{"formula": "B3 AlP", "case": "-3% (111) biaxial strain", "xc": "DFT-PBEsol", "calculated band gap [eV]": 1.14, "experimental value": "unstrained AlP (sphalerite, F-43m): band gap 2.5 eV (298 K)"}
{"formula": "ordered CdBeS1.5Se0.5", "sg": "R3m, rhombohedral", "case": "uniaxial strain ε = -0.5% along [1-100]", "xc": "DFT (r2SCAN)", "calculated band gap [eV]": 2.08}
{"formula": "ordered Mg0.4Cd0.6Se0.2Te0.8", "sg": "R3m, rhombohedral", "case": "+2.4% (10-10) biaxial strain", "xc": "hybrid DFT (HSE06)", "calculated band gap [eV]": 1.29}
{"formula": "Mg2AlNbO6", "sg": "R3", "xc": "hybrid DFT (HSE06)", "calculated band gap [eV]": 5.28}
{"formula": "Bi2In2Se5", "sg": "P-3m1, trigonal", "xc": "HSEsol", "calculated band gap [eV]": 0.00}
{"formula": "TaMg2O3", "sg": "P-3m1, trigonal", "xc": "MS1", "calculated band gap [eV]": 0.00}
{"formula": "CdZnTe2", "sg": "R3m", "xc": "DFT (r2SCAN)", "calculated band gap [eV]": 1.21}
{"formula": "TiMg6O8", "sg": "Fm-3m, cubic", "case": "uniaxial strain ε = +0.75% along [001]", "xc": "DSH", "calculated band gap [eV]": 7.73}
{"formula": "H4PbNCl3", "sg": "R3, rhombohedral", "xc": "evGW0@r2SCAN", "calculated band gap [eV]": 4.80}
{"formula": "GaAl3Sb4", "sg": "P3m1", "xc": "DD-PBE0", "calculated band gap [eV]": 0.91}
{"formula": "NbGaO4", "sg": "I-4m2, tetragonal", "case": "lattice fixed to that of AlNbO4", "xc": "M06-SX", "calculated band gap [eV]": 3.76}
{"formula": "Mg3BN3", "sg": "P4/mmm, tetragonal", "case": "-1.6% (001) biaxial strain", "xc": "MN12-SX", "calculated band gap [eV]": 1.52}